Computed values

WC run on NbOs3 (Pm-3m) finished: N(E) within ~0.2 eV of E_F = 1.060 states/eV per atom, average v_F = 4.896 10⁵ m/s
PBEsol run on NbPd2Pt (I4/mmm) finished: volume per atom = 15 Å^3/atom
r²SCAN run on LaPbSbO6 (P312), under an applied pressure of 5 GPa finished: volume per atom = 14 Å^3/atom
PBEsol run on In3Ga3P4Sb2 (P3m1), +4.5% shear strain between [11-20] and [1-100] finished: wavenumber of the lowest-lying optical phonon at the Brillouin zone centre (negative if imaginary) = 25.34 1/cm
HSE06 run on ordered Sn0.25Ge0.125Si0.625 (P-42m), uniaxial strain ε = +1.5% along [110] finished: computed lowest direct bandgap = 0.785 eV
PBEsol run on Pd6AgAu3Sn2 (Cm) finished: N(E) within ~0.4 eV of E_F = 0.318 states/eV per atom, Hill-averaged shear modulus G_H = 49.13 GPa, aggregate Young's modulus Y (VRH) = 134.3 GPa, ω_max(Γ) of the simulation cell = 195.6 1/cm, excess enthalpy over a mechanical mixture of Cmmm Pd3Ag2Sn and Cmmm Pd3Au2Sn = -3.857 meV atom⁻¹, ν_VRH = 0.367
HSE06 run on Zn4SeSPo2 (I-4), +3% [110] uniaxial strain, lateral dimensions fixed finished: computed lowest direct bandgap = 1.095 eV
optB86b-vdW run on WRuSiGe3 (Amm2) finished: formation enthalpy = 0.0 eV/atom